Relaxed structures from a DFT study of the ligand transfer Cl* + CF3COOH → CF3COO* + HCl, which hands CF3COO to a top Co atom (originally bonded to 5 Cl) on CoCl2(10-14)

They can include metastable forms and reference structures, such as a clean host or a free molecule. Learned potentials proposed many of the starting structures, and made any amorphous part.

A slab (C2Cl48Co24F3HO2, net moment 72 μB), relaxed in r2SCAN+rVV10 with the first 18 atoms held:
80
Lattice="12.6963 0 0 4.9352 11.6979 0 0 0 27.5" pbc="T T F"
Cl 12.586 0.162 6.004
Cl 2.826 2.115 6
Cl 5.766 4.064 6.002
Cl 8.706 6.013 6.003
Cl 11.646 7.96 6.004
Cl 14.584 9.909 6.005
Cl 7.898 0.851 6.411
Cl 10.836 2.801 6.411
Cl 13.774 4.753 6.413
Cl 4.016 6.702 6.414
Cl 6.955 8.65 6.414
Cl 9.894 10.598 6.411
Co 10.335 0.365 6.519
Co 13.272 2.317 6.518
Co 3.514 4.268 6.518
Co 6.454 6.216 6.52
Co 9.395 8.165 6.52
Co 12.332 10.114 6.519
Co 7.796 1.01 8.824
Co 10.734 2.954 8.829
Co 13.668 4.907 8.826
Co 3.906 6.863 8.82
Co 6.852 8.81 8.83
Co 9.784 10.766 8.821
Cl 10.202 0.574 8.858
Cl 5.415 1.416 8.874
Cl 13.134 2.521 8.859
Cl 8.354 3.359 8.878
Cl 3.372 4.477 8.852
Cl 11.286 5.305 8.881
Cl 6.312 6.429 8.854
Cl 14.218 7.26 8.88
Cl 9.253 8.38 8.854
Cl 4.472 9.22 8.887
Cl 12.192 10.328 8.853
Cl 7.395 11.162 8.894
Cl 7.737 1.107 11.272
Co 5.358 1.51 11.321
Cl 2.96 1.945 11.287
Cl 10.669 3.051 11.278
Co 8.292 3.456 11.325
Cl 5.894 3.898 11.292
Cl 13.602 5.003 11.277
Co 11.223 5.398 11.328
Cl 8.822 5.839 11.301
Cl 3.84 6.937 11.256
Co 14.155 7.352 11.325
Cl 11.75 7.783 11.294
Cl 6.799 8.895 11.276
Co 4.408 9.294 11.319
Cl 14.702 9.731 11.297
Cl 9.739 10.856 11.258
Co 7.353 11.262 11.34
Cl 4.957 11.649 11.481
Co 2.794 2.158 13.62
Co 5.718 4.095 13.628
Co 8.657 6.026 13.64
Co 11.556 7.984 13.628
Co 14.443 9.912 13.613
Cl 5.263 1.688 13.736
Cl 8.178 3.619 13.742
Cl 11.106 5.565 13.745
Cl 4.262 9.29 13.72
Cl 7.383 11.411 13.745
Cl 14.011 7.516 13.751
Co 12.62 0.075 13.923
Cl 13.254 2.332 14.108
Cl 3.472 4.314 14.135
Cl 12.197 10.15 14.108
Cl 10.285 0.283 14.194
Cl 6.405 6.249 14.167
Cl 9.308 8.183 14.16
H 5.846 9.122 15.242
O 5.244 11.344 15.924
O 6.181 9.293 16.151
C 5.828 10.481 16.551
C 6.244 10.723 18.018
F 7.549 10.484 18.169
F 1.054 0.275 18.373
F 5.563 9.896 18.819

A slab (C2Cl48Co24F3HO2, net moment 72 μB), relaxed in r2SCAN+rVV10 with the first 18 atoms held:
80
Lattice="12.6963 0 0 4.9352 11.6979 0 0 0 27.5" pbc="T T F"
Cl 12.586 0.162 6.004
Cl 2.826 2.115 6
Cl 5.766 4.064 6.002
Cl 8.706 6.013 6.003
Cl 11.646 7.96 6.004
Cl 14.584 9.909 6.005
Cl 7.898 0.851 6.411
Cl 10.836 2.801 6.411
Cl 13.774 4.753 6.413
Cl 4.016 6.702 6.414
Cl 6.955 8.65 6.414
Cl 9.894 10.598 6.411
Co 10.335 0.365 6.519
Co 13.272 2.317 6.518
Co 3.514 4.268 6.518
Co 6.454 6.216 6.52
Co 9.395 8.165 6.52
Co 12.332 10.114 6.519
Co 7.791 1.005 8.82
Co 10.731 2.966 8.825
Co 13.665 4.916 8.836
Co 3.906 6.862 8.827
Co 6.852 8.808 8.821
Co 9.79 10.754 8.823
Cl 10.196 0.58 8.853
Cl 5.409 1.408 8.875
Cl 13.133 2.534 8.855
Cl 8.347 3.358 8.871
Cl 3.371 4.481 8.856
Cl 11.289 5.32 8.899
Cl 6.314 6.426 8.854
Cl 14.215 7.261 8.902
Cl 9.258 8.372 8.857
Cl 4.469 9.209 8.873
Cl 12.192 10.319 8.856
Cl 7.407 11.157 8.872
Cl 7.727 1.096 11.265
Co 5.346 1.496 11.322
Cl 2.945 1.939 11.295
Cl 10.665 3.05 11.271
Co 8.28 3.439 11.312
Cl 5.875 3.879 11.297
Cl 13.604 5.005 11.296
Cl 8.805 5.82 11.285
Cl 3.859 6.953 11.27
Cl 6.792 8.903 11.266
Co 4.417 9.305 11.321
Cl 14.721 9.745 11.285
Cl 9.725 10.851 11.266
Co 7.347 11.255 11.317
Cl 4.952 11.693 11.295
Co 11.219 5.405 11.35
Co 14.169 7.36 11.352
Cl 11.772 7.768 11.433
Co 12.556 0.186 13.634
Co 2.785 2.142 13.629
Co 5.717 4.065 13.635
Co 8.646 6.003 13.611
Co 14.543 9.953 13.615
Cl 5.233 1.65 13.741
Cl 8.161 3.577 13.726
Cl 4.323 9.472 13.73
Cl 7.249 11.41 13.739
Cl 11.047 5.507 13.776
Cl 14.151 7.532 13.766
Co 11.7 7.896 13.859
Cl 9.276 8.234 13.97
Cl 12.292 10.192 14.043
Cl 3.473 4.29 14.149
Cl 10.311 0.39 14.167
Cl 13.236 2.339 14.154
Cl 6.42 6.21 14.179
O 11.859 7.749 15.928
H 9.686 8.711 15.898
O 10.053 8.772 16.825
C 11.225 8.216 16.859
F 13.117 8.444 18.241
C 11.825 8.13 18.278
F 11.703 6.869 18.714
F 11.207 8.938 19.133

A slab (C2Cl48Co24F3HO2, net moment 72 μB), relaxed in r2SCAN+rVV10 with the first 18 atoms held:
80
Lattice="12.6963 0 0 4.9352 11.6979 0 0 0 27.5" pbc="T T F"
Cl 12.586 0.162 6.004
Cl 2.826 2.115 6
Cl 5.766 4.064 6.002
Cl 8.706 6.013 6.003
Cl 11.646 7.96 6.004
Cl 14.584 9.909 6.005
Cl 7.898 0.851 6.411
Cl 10.836 2.801 6.411
Cl 13.774 4.753 6.413
Cl 4.016 6.702 6.414
Cl 6.955 8.65 6.414
Cl 9.894 10.598 6.411
Co 10.335 0.365 6.519
Co 13.272 2.317 6.518
Co 3.514 4.268 6.518
Co 6.454 6.216 6.52
Co 9.395 8.165 6.52
Co 12.332 10.114 6.519
Co 7.792 1.008 8.82
Co 10.729 2.967 8.825
Co 13.666 4.915 8.836
Co 3.905 6.863 8.826
Co 6.855 8.806 8.823
Co 9.791 10.755 8.823
Cl 10.196 0.58 8.853
Cl 5.41 1.409 8.872
Cl 13.132 2.533 8.855
Cl 8.347 3.359 8.872
Cl 3.371 4.481 8.856
Cl 11.29 5.319 8.899
Cl 6.311 6.426 8.855
Cl 14.215 7.263 8.899
Cl 9.259 8.373 8.857
Cl 4.471 9.21 8.874
Cl 12.193 10.321 8.856
Cl 7.409 11.158 8.875
Cl 7.726 1.1 11.265
Co 5.344 1.502 11.318
Cl 2.943 1.938 11.296
Cl 10.663 3.044 11.269
Co 8.28 3.448 11.319
Cl 5.872 3.88 11.293
Cl 13.608 5.006 11.293
Cl 8.808 5.822 11.287
Cl 3.853 6.955 11.272
Co 14.163 7.361 11.349
Cl 6.797 8.902 11.268
Co 4.422 9.302 11.316
Cl 14.719 9.745 11.285
Cl 9.727 10.852 11.267
Co 7.351 11.252 11.321
Cl 4.951 11.689 11.297
Co 11.217 5.4 11.352
Cl 11.77 7.767 11.432
Co 12.593 0.206 13.635
Co 2.813 2.157 13.632
Co 5.746 4.101 13.63
Co 8.675 6.054 13.619
Co 14.606 9.96 13.612
Cl 5.238 1.656 13.74
Cl 8.159 3.596 13.732
Cl 4.337 9.47 13.731
Cl 7.254 11.413 13.741
Cl 11.07 5.484 13.761
Cl 14.139 7.555 13.773
Co 11.678 7.883 13.856
Cl 12.302 10.239 13.974
Cl 9.334 8.218 14.062
Cl 10.339 0.398 14.17
Cl 13.262 2.358 14.155
Cl 3.498 4.306 14.152
Cl 6.429 6.25 14.152
O 11.77 7.669 15.931
H 11.657 10.042 15.902
O 11.463 9.722 16.827
C 11.564 8.428 16.861
F 10.801 6.684 18.25
C 11.445 7.846 18.286
F 12.682 7.637 18.759
F 10.808 8.672 19.11

A slab (C2Cl47Co24F3O2, net moment 72 μB), relaxed in r2SCAN+rVV10 with the first 18 atoms held:
78
Lattice="12.6963 0 0 4.9352 11.6979 0 0 0 27.5" pbc="T T F"
Cl 12.586 0.162 6.004
Cl 2.826 2.115 6
Cl 5.766 4.064 6.002
Cl 8.706 6.013 6.003
Cl 11.646 7.96 6.004
Cl 14.584 9.909 6.005
Cl 7.898 0.851 6.411
Cl 10.836 2.801 6.411
Cl 13.774 4.753 6.413
Cl 4.016 6.702 6.414
Cl 6.955 8.65 6.414
Cl 9.894 10.598 6.411
Co 10.335 0.365 6.519
Co 13.272 2.317 6.518
Co 3.514 4.268 6.518
Co 6.454 6.216 6.52
Co 9.395 8.165 6.52
Co 12.332 10.114 6.519
Co 7.801 0.999 8.821
Co 10.738 2.947 8.822
Co 13.672 4.915 8.822
Co 3.905 6.875 8.834
Co 6.837 8.82 8.832
Co 9.784 10.757 8.822
Cl 10.204 0.565 8.857
Cl 5.423 1.405 8.872
Cl 13.139 2.525 8.855
Cl 8.357 3.349 8.868
Cl 3.377 4.486 8.853
Cl 11.287 5.297 8.873
Cl 6.307 6.437 8.858
Cl 14.223 7.271 8.892
Cl 9.245 8.378 8.854
Cl 4.456 9.226 8.918
Cl 12.194 10.319 8.855
Cl 7.398 11.166 8.89
Cl 7.746 1.096 11.271
Co 5.368 1.491 11.316
Cl 2.977 1.927 11.272
Cl 10.67 3.036 11.272
Co 8.288 3.451 11.308
Cl 5.897 3.878 11.286
Cl 13.613 4.995 11.262
Co 11.229 5.379 11.318
Cl 8.825 5.82 11.287
Cl 3.834 6.955 11.285
Co 14.159 7.349 11.345
Cl 11.758 7.752 11.276
Cl 6.791 8.917 11.282
Cl 9.73 10.844 11.262
Co 7.348 11.257 11.341
Cl 12.69 0.013 11.403
Co 4.403 9.309 11.38
Cl 14.681 9.755 11.417
Co 2.901 2.202 13.599
Co 5.779 4.104 13.625
Co 8.664 6.018 13.627
Co 11.537 7.927 13.603
Cl 5.279 1.669 13.738
Cl 8.197 3.588 13.741
Cl 11.098 5.529 13.74
Cl 4.298 9.48 13.727
Co 12.799 0.252 13.754
Cl 14.016 7.403 13.783
Co 14.422 9.728 13.768
Cl 7.343 11.411 13.776
Cl 13.362 2.499 13.971
Cl 12.137 10.104 13.973
Cl 3.55 4.353 14.129
Cl 6.432 6.253 14.136
Cl 9.304 8.169 14.13
O 11.646 0.383 15.297
O 14.764 10.748 15.373
C 15.606 11.533 15.85
C 10.471 0.245 17.331
F 10.165 1.548 17.394
F 14.431 11.251 17.912
F 11.602 0.045 18.017

A slab (C2Cl48Co24F3HO2, net moment 72 μB), relaxed in r2SCAN+rVV10 with the first 18 atoms held:
80
Lattice="12.6963 0 0 4.9352 11.6979 0 0 0 27.5" pbc="T T F"
Cl 12.586 0.162 6.004
Cl 2.826 2.115 6
Cl 5.766 4.064 6.002
Cl 8.706 6.013 6.003
Cl 11.646 7.96 6.004
Cl 14.584 9.909 6.005
Cl 7.898 0.851 6.411
Cl 10.836 2.801 6.411
Cl 13.774 4.753 6.413
Cl 4.016 6.702 6.414
Cl 6.955 8.65 6.414
Cl 9.894 10.598 6.411
Co 10.335 0.365 6.519
Co 13.272 2.317 6.518
Co 3.514 4.268 6.518
Co 6.454 6.216 6.52
Co 9.395 8.165 6.52
Co 12.332 10.114 6.519
Co 7.796 1.01 8.824
Co 10.734 2.954 8.829
Co 13.667 4.907 8.826
Co 3.906 6.863 8.82
Co 6.852 8.81 8.83
Co 9.784 10.766 8.821
Cl 10.202 0.574 8.858
Cl 5.415 1.416 8.874
Cl 13.135 2.521 8.859
Cl 8.354 3.358 8.878
Cl 3.372 4.477 8.853
Cl 11.286 5.305 8.881
Cl 6.312 6.429 8.854
Cl 14.218 7.26 8.88
Cl 9.254 8.38 8.854
Cl 4.471 9.22 8.887
Cl 12.192 10.328 8.853
Cl 7.396 11.162 8.895
Cl 7.737 1.106 11.273
Co 5.359 1.51 11.322
Cl 2.962 1.944 11.287
Cl 10.67 3.05 11.278
Co 8.293 3.455 11.326
Cl 5.893 3.897 11.293
Cl 13.602 5.004 11.277
Co 11.222 5.398 11.328
Cl 8.821 5.838 11.301
Cl 3.84 6.938 11.257
Co 14.154 7.352 11.325
Cl 11.747 7.782 11.294
Cl 6.8 8.894 11.276
Co 4.408 9.294 11.318
Cl 14.699 9.731 11.296
Cl 9.74 10.856 11.259
Co 7.355 11.26 11.342
Cl 4.96 11.649 11.478
Co 2.796 2.156 13.62
Co 5.721 4.095 13.629
Co 8.658 6.027 13.64
Co 11.555 7.986 13.628
Co 14.44 9.918 13.611
Cl 5.265 1.688 13.737
Cl 8.176 3.618 13.743
Cl 11.104 5.564 13.745
Cl 14.008 7.517 13.75
Cl 4.261 9.294 13.72
Cl 7.388 11.411 13.746
Co 12.614 0.079 13.916
Cl 13.255 2.331 14.104
Cl 3.473 4.313 14.135
Cl 12.194 10.151 14.113
Cl 10.279 0.293 14.18
Cl 6.406 6.249 14.168
Cl 9.308 8.183 14.16
H 5.84 9.129 15.248
O 5.235 11.353 15.919
O 6.169 9.303 16.159
C 5.812 10.491 16.553
C 6.2 10.733 18.028
F 7.472 10.389 18.237
F 1.103 0.311 18.346
F 5.419 9.985 18.817

A slab (C2Cl48Co24F3HO2, net moment 72 μB), relaxed in r2SCAN+rVV10 with the first 18 atoms held:
80
Lattice="12.6963 0 0 4.9352 11.6979 0 0 0 27.5" pbc="T T F"
Cl 12.586 0.162 6.004
Cl 2.826 2.115 6
Cl 5.766 4.064 6.002
Cl 8.706 6.013 6.003
Cl 11.646 7.96 6.004
Cl 14.584 9.909 6.005
Cl 7.898 0.851 6.411
Cl 10.836 2.801 6.411
Cl 13.774 4.753 6.413
Cl 4.016 6.702 6.414
Cl 6.955 8.65 6.414
Cl 9.894 10.598 6.411
Co 10.335 0.365 6.519
Co 13.272 2.317 6.518
Co 3.514 4.268 6.518
Co 6.454 6.216 6.52
Co 9.395 8.165 6.52
Co 12.332 10.114 6.519
Co 7.789 1.012 8.828
Co 10.729 2.967 8.819
Co 13.673 4.91 8.826
Co 3.915 6.854 8.831
Co 6.849 8.805 8.825
Co 9.784 10.765 8.821
Cl 10.192 0.583 8.853
Cl 5.413 1.423 8.896
Cl 13.135 2.53 8.852
Cl 8.336 3.364 8.887
Cl 3.381 4.474 8.859
Cl 11.291 5.315 8.876
Cl 6.315 6.418 8.86
Cl 14.23 7.259 8.881
Cl 9.252 8.376 8.853
Cl 4.467 9.205 8.88
Cl 12.188 10.33 8.853
Cl 7.402 11.157 8.873
Cl 7.735 1.097 11.277
Co 5.339 1.497 11.343
Cl 2.933 1.926 11.287
Cl 10.684 3.057 11.257
Co 8.292 3.456 11.32
Cl 13.61 5.007 11.276
Co 11.234 5.409 11.325
Cl 8.831 5.837 11.301
Cl 3.85 6.952 11.279
Co 14.169 7.356 11.328
Cl 11.767 7.794 11.294
Cl 6.783 8.898 11.273
Co 4.404 9.298 11.328
Cl 14.697 9.739 11.299
Cl 9.718 10.839 11.258
Co 7.335 11.247 11.32
Cl 4.928 11.681 11.293
Cl 5.91 3.86 11.482
Co 12.562 0.208 13.63
Co 2.79 2.147 13.622
Co 8.741 6.121 13.626
Co 11.647 8.041 13.629
Co 14.574 9.958 13.637
Cl 5.185 1.527 13.741
Cl 8.35 3.592 13.731
Cl 11.139 5.605 13.75
Cl 14.06 7.53 13.747
Cl 4.29 9.47 13.746
Cl 7.207 11.398 13.734
Co 5.818 4.006 13.917
Cl 13.235 2.36 14.141
Cl 3.492 4.278 14.111
Cl 9.403 8.278 14.13
Cl 10.305 0.422 14.159
Cl 6.523 6.24 14.171
Cl 12.332 10.195 14.156
H 7.853 2.041 15.238
O 6.063 3.485 15.915
O 7.552 1.793 16.142
C 6.597 2.585 16.534
F 5.166 1.274 17.833
C 6.097 2.232 17.951
F 5.547 3.294 18.525
F 7.08 1.778 18.724

A slab (C2Cl47Co24F3O2, net moment 72 μB), relaxed in r2SCAN+rVV10 with the first 18 atoms held:
78
Lattice="12.6963 0 0 4.9352 11.6979 0 0 0 27.5" pbc="T T F"
Cl 12.586 0.162 6.004
Cl 2.826 2.115 6
Cl 5.766 4.064 6.002
Cl 8.706 6.013 6.003
Cl 11.646 7.96 6.004
Cl 14.584 9.909 6.005
Cl 7.898 0.851 6.411
Cl 10.836 2.801 6.411
Cl 13.774 4.753 6.413
Cl 4.016 6.702 6.414
Cl 6.955 8.65 6.414
Cl 9.894 10.598 6.411
Co 10.335 0.365 6.519
Co 13.272 2.317 6.518
Co 3.514 4.268 6.518
Co 6.454 6.216 6.52
Co 9.395 8.165 6.52
Co 12.332 10.114 6.519
Co 7.8 1.001 8.82
Co 10.734 2.947 8.82
Co 13.665 4.921 8.829
Cl 9.254 8.377 8.848
Co 6.845 8.817 8.82
Co 9.797 10.757 8.816
Cl 10.201 0.563 8.857
Cl 5.422 1.409 8.86
Cl 13.136 2.533 8.851
Cl 8.353 3.35 8.858
Cl 3.369 4.489 8.859
Cl 11.283 5.303 8.859
Cl 6.296 6.435 8.859
Co 3.898 6.865 8.855
Cl 14.23 7.269 8.948
Cl 4.45 9.205 8.923
Cl 12.204 10.319 8.855
Cl 7.415 11.164 8.855
Cl 8.792 5.832 11.245
Cl 6.83 8.914 11.25
Cl 0.04 0.018 11.264
Cl 7.74 1.099 11.268
Co 5.361 1.511 11.305
Cl 2.968 1.96 11.255
Cl 10.656 3.042 11.263
Co 8.278 3.45 11.302
Cl 5.887 3.891 11.254
Cl 13.574 4.977 11.284
Co 11.19 5.391 11.292
Cl 11.74 7.771 11.251
Cl 9.748 10.86 11.254
Co 7.369 11.275 11.298
Cl 3.818 6.957 11.353
Co 14.126 7.311 11.439
Co 4.455 9.311 11.367
Cl 14.719 9.68 11.487
O 13.621 7.192 13.51
Co 12.628 0.24 13.608
Co 2.828 2.181 13.591
Co 5.736 4.115 13.588
Co 8.596 6.06 13.58
Co 11.471 7.922 13.554
Cl 5.259 1.695 13.719
Cl 8.149 3.628 13.719
Cl 10.998 5.542 13.703
Cl 4.527 9.57 13.726
Cl 7.328 11.47 13.703
Co 14.622 10.037 13.786
Cl 13.282 2.388 14.119
Cl 3.493 4.351 14.072
Cl 6.366 6.278 14.102
Cl 9.258 8.222 14.078
Cl 12.295 10.004 14.1
Cl 10.381 0.46 14.205
C 14.149 7.445 14.64
O 14.821 8.437 14.943
F 13.584 5.251 15.439
C 13.753 6.512 15.809
F 12.559 6.975 16.262
F 14.624 6.565 16.805

A slab (C2Cl47Co24F3O2, net moment 72 μB), relaxed in r2SCAN+rVV10 with the first 18 atoms held:
78
Lattice="12.6963 0 0 4.9352 11.6979 0 0 0 27.5" pbc="T T F"
Cl 12.586 0.162 6.004
Cl 2.826 2.115 6
Cl 5.766 4.064 6.002
Cl 8.706 6.013 6.003
Cl 11.646 7.96 6.004
Cl 14.584 9.909 6.005
Cl 7.898 0.851 6.411
Cl 10.836 2.801 6.411
Cl 13.774 4.753 6.413
Cl 4.016 6.702 6.414
Cl 6.955 8.65 6.414
Cl 9.894 10.598 6.411
Co 10.335 0.365 6.519
Co 13.272 2.317 6.518
Co 3.514 4.268 6.518
Co 6.454 6.216 6.52
Co 9.395 8.165 6.52
Co 12.332 10.114 6.519
Co 7.799 1.002 8.82
Co 10.733 2.948 8.82
Co 13.664 4.922 8.829
Cl 9.254 8.377 8.849
Co 6.845 8.818 8.821
Co 9.797 10.758 8.817
Cl 10.2 0.563 8.858
Cl 5.422 1.409 8.859
Cl 13.136 2.534 8.852
Cl 8.353 3.351 8.859
Cl 3.369 4.489 8.859
Cl 11.282 5.305 8.859
Cl 6.296 6.434 8.859
Co 3.899 6.865 8.857
Cl 14.231 7.27 8.946
Cl 4.451 9.204 8.922
Cl 12.204 10.319 8.856
Cl 7.416 11.164 8.856
Cl 8.792 5.833 11.247
Cl 0.04 0.018 11.269
Cl 7.737 1.1 11.269
Co 5.36 1.513 11.306
Cl 2.969 1.961 11.257
Cl 10.655 3.044 11.264
Co 8.278 3.452 11.303
Cl 5.887 3.892 11.256
Cl 13.574 4.979 11.284
Co 11.191 5.392 11.294
Cl 11.738 7.773 11.252
Cl 6.829 8.914 11.251
Cl 9.747 10.862 11.256
Co 7.368 11.276 11.3
Cl 3.819 6.957 11.352
Co 14.125 7.313 11.437
Co 4.455 9.311 11.371
Cl 14.722 9.679 11.496
O 13.618 7.186 13.509
Co 12.639 0.24 13.614
Co 2.834 2.184 13.594
Co 5.742 4.118 13.591
Co 8.6 6.066 13.582
Co 11.479 7.923 13.557
Cl 5.259 1.698 13.725
Cl 8.151 3.63 13.721
Cl 10.997 5.545 13.708
Cl 4.532 9.567 13.73
Cl 7.331 11.472 13.707
Co 14.63 10.038 13.797
Cl 13.289 2.391 14.119
Cl 3.499 4.356 14.072
Cl 6.371 6.282 14.104
Cl 9.267 8.228 14.079
Cl 12.303 10.005 14.107
Cl 10.392 0.458 14.216
C 14.155 7.435 14.636
O 14.827 8.427 14.938
F 13.59 5.238 15.427
C 13.775 6.495 15.805
F 12.594 6.961 16.288
F 14.668 6.532 16.783

A slab (C2Cl47Co24F3O2, net moment 72 μB), relaxed in r2SCAN+rVV10 with the first 18 atoms held:
78
Lattice="12.6963 0 0 4.9352 11.6979 0 0 0 27.5" pbc="T T F"
Cl 12.586 0.162 6.004
Cl 2.826 2.115 6
Cl 5.766 4.064 6.002
Cl 8.706 6.013 6.003
Cl 11.646 7.96 6.004
Cl 14.584 9.909 6.005
Cl 7.898 0.851 6.411
Cl 10.836 2.801 6.411
Cl 13.774 4.753 6.413
Cl 4.016 6.702 6.414
Cl 6.955 8.65 6.414
Cl 9.894 10.598 6.411
Co 10.335 0.365 6.519
Co 13.272 2.317 6.518
Co 3.514 4.268 6.518
Co 6.454 6.216 6.52
Co 9.395 8.165 6.52
Co 12.332 10.114 6.519
Co 7.797 1.007 8.823
Co 10.732 2.956 8.823
Co 13.667 4.913 8.823
Co 3.908 6.865 8.826
Co 6.849 8.812 8.833
Co 9.785 10.759 8.825
Cl 10.201 0.573 8.856
Cl 5.417 1.406 8.877
Cl 13.134 2.527 8.856
Cl 8.35 3.357 8.871
Cl 3.373 4.482 8.853
Cl 11.285 5.308 8.876
Cl 6.311 6.431 8.857
Cl 14.223 7.269 8.879
Cl 9.252 8.376 8.855
Cl 4.468 9.216 8.896
Cl 12.193 10.324 8.854
Cl 7.402 11.157 8.893
Cl 7.742 1.101 11.272
Co 5.361 1.5 11.327
Cl 2.968 1.933 11.267
Cl 10.665 3.05 11.268
Co 8.285 3.457 11.317
Cl 5.892 3.888 11.292
Cl 13.605 5.011 11.269
Co 11.223 5.396 11.324
Cl 8.821 5.834 11.295
Cl 3.835 6.95 11.272
Co 14.157 7.36 11.323
Cl 11.757 7.781 11.284
Cl 6.797 8.903 11.285
Co 4.412 9.299 11.344
Cl 14.702 9.754 11.332
Cl 9.731 10.847 11.273
Co 7.353 11.256 11.351
Cl 4.952 11.672 11.384
Co 2.738 2.165 13.585
Co 5.707 4.068 13.63
Co 8.645 6.018 13.632
Co 11.549 7.981 13.611
Cl 5.243 1.673 13.731
Cl 8.19 3.594 13.737
Cl 11.103 5.565 13.74
Cl 4.297 9.369 13.739
Co 14.456 9.849 13.659
Co 12.638 0.072 13.78
Cl 14.017 7.495 13.763
Cl 7.294 11.442 13.787
Cl 13.173 2.387 13.912
Cl 12.208 10.16 14.046
Cl 3.454 4.292 14.134
Cl 9.308 8.181 14.135
Cl 6.399 6.212 14.153
O 15.267 11.624 14.248
C 10.751 0.043 15.451
O 11.938 0.233 15.729
F 8.631 0.578 16.376
F 14.289 10.228 16.536
C 14.655 11.535 16.573
F 10.215 0.097 17.771

A slab (C2Cl47Co24F3O2, net moment 72 μB), relaxed in r2SCAN+rVV10 with the first 18 atoms held:
78
Lattice="12.6963 0 0 4.9352 11.6979 0 0 0 27.5" pbc="T T F"
Cl 12.586 0.162 6.004
Cl 2.826 2.115 6
Cl 5.766 4.064 6.002
Cl 8.706 6.013 6.003
Cl 11.646 7.96 6.004
Cl 14.584 9.909 6.005
Cl 7.898 0.851 6.411
Cl 10.836 2.801 6.411
Cl 13.774 4.753 6.413
Cl 4.016 6.702 6.414
Cl 6.955 8.65 6.414
Cl 9.894 10.598 6.411
Co 10.335 0.365 6.519
Co 13.272 2.317 6.518
Co 3.514 4.268 6.518
Co 6.454 6.216 6.52
Co 9.395 8.165 6.52
Co 12.332 10.114 6.519
Co 7.8 1.001 8.82
Co 10.733 2.949 8.819
Co 13.665 4.921 8.829
Cl 9.254 8.377 8.849
Co 6.846 8.816 8.82
Co 9.797 10.758 8.816
Cl 10.201 0.565 8.858
Cl 5.422 1.409 8.859
Cl 13.135 2.533 8.851
Cl 8.353 3.35 8.86
Cl 3.369 4.488 8.859
Cl 11.282 5.304 8.861
Cl 6.297 6.433 8.859
Co 3.899 6.864 8.857
Cl 14.231 7.269 8.947
Cl 4.451 9.203 8.921
Cl 12.204 10.319 8.856
Cl 7.415 11.164 8.855
Cl 8.793 5.831 11.247
Cl 6.83 8.914 11.249
Cl 0.039 0.016 11.268
Cl 7.738 1.1 11.268
Co 5.36 1.513 11.304
Cl 2.968 1.961 11.256
Cl 10.656 3.044 11.265
Co 8.277 3.451 11.304
Cl 5.887 3.891 11.257
Cl 13.572 4.977 11.283
Co 11.191 5.392 11.296
Cl 11.738 7.773 11.251
Cl 9.746 10.861 11.255
Co 7.367 11.276 11.299
Cl 3.82 6.956 11.351
Co 14.126 7.313 11.436
Co 4.456 9.308 11.37
Cl 14.723 9.681 11.496
O 13.625 7.178 13.502
Co 12.639 0.236 13.615
Co 2.831 2.182 13.594
Co 5.744 4.115 13.593
Co 8.599 6.07 13.581
Co 11.47 7.922 13.554
Cl 5.261 1.692 13.719
Cl 8.152 3.629 13.721
Cl 10.994 5.551 13.714
Cl 4.538 9.561 13.728
Cl 7.33 11.471 13.707
Co 14.631 10.022 13.798
Cl 13.282 2.391 14.109
Cl 3.502 4.348 14.08
Cl 6.37 6.28 14.104
Cl 9.257 8.237 14.07
Cl 12.306 9.991 14.122
Cl 10.395 0.442 14.229
C 14.164 7.42 14.628
O 14.835 8.413 14.934
F 13.586 5.222 15.406
C 13.796 6.471 15.794
F 12.634 6.948 16.308
F 14.712 6.485 16.751
